Computed values

Task: estimate the mBEEF result for Sn2Cu2PtNiSc2 (P-4m2, tetragonal) (remark: doubtful: the cell and its end members may not have kept one structure).
Answer: ΔH_mix relative to ScPtCuSn (F-43m) and ScNiCuSn (F-43m) 1.608 meV/atom